Computed values

r2SCAN gives NiTh3N2 (Cmcm) a volume of 18.5 Å³/atom.

r²SCAN+rVV10 predicts that In2AlAs3 (Cmc21) has a volume of 26.1 Å³/atom.

r2SCAN predicts that Mg$_{2}$Ti$_{3}$ (No. 12) has a formation energy of 0.02 eV/atom.

r2SCAN predicts that Mn$_{2}$Ni$_{3}$Si$_{3}$ (No. 62) (no spin) has a calculated band gap of 0.00 eV.

r2SCAN gives a (110) slab of HfZr$_{2}$Ta$_{2}$Al$_{2}$Si (No. 63) a surface energy of 2.19 J/m2.

r2SCAN predicts that a (111) slab of Ca$_{2}$Ru$_{2}$O$_{7}$ (No. 227) (remark: may be polar) has a surface energy of 1.21 J/m2.

r2SCAN predicts that Fe$_{4}$GeP$_{3}$ (No. 6) has a density of 6.79 g/cm³, an energy above competing phases of 51 meV/atom, a cohesive energy of 4.39 eV/atom and a states at Fermi level of 0.40 per eV per atom.

r2SCAN predicts that HfZr$_{2}$N$_{4}$ (No. 227) has a magnetic moment of 0.00 μB/atom.

r²SCAN+U gives calcium selenite (No. 11) a formation energy of -2.08 eV/atom.

r2SCAN gives the (111) surface of RbAu (Cmcm) a surface energy of 0.20 J/m2.

r2SCAN gives Fe2RhAl3 (C2/m) a density of 6.33 g/cm³, an energy above competing phases of 42 meV/atom, a cohesive energy of 4.77 eV/atom and a states at Fermi level of 0.38 per eV per atom.

r2SCAN predicts that Ag$_{2}$GaBO$_{4}$ (No. 31) has a formation energy of -1.48 eV/atom.